First-principles data

a-Al2O3 (7.2 F/nm²), intact adsorbed hexafluorobutadiene, coverage 0.90 per nm²
functional: r²SCAN on r²SCAN+rVV10 geometries
remark: one small patch, and a learned potential made the glass; the surface is metastable, as it has a lower form
ΔE_vac (adsorbate-covered minus adsorbate-free surface): -0.62 eV

bare monoclinic HfO2(-111), adsorbed product of the step SiH2(NEt2)2 → SiH2(NEt2)* + NEt2*, coverage 0.76 per nm²
functional: r²SCAN on r²SCAN+rVV10 geometries
remark: the product may have lower forms
ΔE_vac (adsorbate-covered minus adsorbate-free surface): -0.76 eV

bare (10-10) face of beta-Si3N4, intact adsorbed Hf(NMe2)4, coverage 0.76 per nm²
functional: r²SCAN on r²SCAN+rVV10 geometries
remark: at best metastable, as a reacted form is lower; a bond of the surface opens
ΔE_vac (adsorbate-covered minus adsorbate-free surface): -2.36 eV

bare AlN(10-10), intact adsorbed Hf(NMe2)4, coverage 0.59 per nm²
functional: r²SCAN on r²SCAN+rVV10 geometries
remark: partly dissociated, with a bond stretched by over 18%
ΔE_vac (adsorbate-covered minus adsorbate-free surface): -0.86 eV

bare Si0.5Ge0.5(100), with buckled dimers (p(2×2)), intact adsorbed RuCp2, coverage 0.82 per nm²
functional: r²SCAN on r²SCAN+rVV10 geometries
remark: one random arrangement of the alloy; partly dissociated, with a bond stretched by over 18%
ΔE_vac (adsorbate-covered minus adsorbate-free surface): -1.38 eV

germanium (100) surface (2×1) whose dimers each carry one hydrogen atom and one OH group, with all the groups on the same side of the row, adsorbed product of the step O-H* + AlCl3 → O-AlCl2* + HCl, coverage 0.78 per nm²
functional: r²SCAN on r²SCAN+rVV10 geometries
remark: the product may have lower forms
ΔE_vac (adsorbate-covered minus adsorbate-free surface): 0.74 eV

bare GaAs(110), adsorbed product of the step N2H4 → NHNH2* + H* (N2H4 dissociates at a bond to H), coverage 0.74 per nm²
functional: r²SCAN on r²SCAN+rVV10 geometries
remark: the product may have lower forms
ΔE_vac (adsorbate-covered minus adsorbate-free surface): -0.39 eV

hydroxylated anatase TiO2(001) slab with 4.7 terminally bound OH per nm² of surface, adsorbed product of the step O-TiI3* + H2O → O-TiI2(OH)* + HI (earlier: TiI4 binds at O-H and loses I as HI), coverage 0.78 per nm²
functional: r²SCAN on r²SCAN+rVV10 geometries
remark: the real surface's full reconstruction is left out; the product may have lower forms
ΔE_vac (adsorbate-covered minus adsorbate-free surface): 0.46 eV

α-quartz-type SiO2(10-10) with a vicinal silanol density of 7.6 per nm², adsorbed product of the step O-H* + AlMe3 → O-AlMe2* + CH4, coverage 0.76 per nm²
functional: r²SCAN on r²SCAN+rVV10 geometries
remark: the product may have lower forms
ΔE_vac (adsorbate-covered minus adsorbate-free surface): 0.15 eV

Si(100)-(2×1), with one OH and one H on each dimer, and every OH on the same side of the row, reacted COS (inserted into a surface Si-Si bond), coverage 0.85 per nm²
functional: r²SCAN on r²SCAN+rVV10 geometries
remark: the surface is metastable, as it has a lower form; other products may be lower
ΔE_vac (adsorbate-covered minus adsorbate-free surface): 0.35 eV

hydroxylated (0001) slab of wurtzite ZnO (bridging OH: 5.6 nm⁻²), adsorbed product of the step OH* + MeOH → OMe* + H2O, coverage 0.92 per nm²
functional: r²SCAN on r²SCAN+rVV10 geometries
remark: the slab has an unscreened polarization field; the product may have lower forms
ΔE_vac (adsorbate-covered minus adsorbate-free surface): 0.16 eV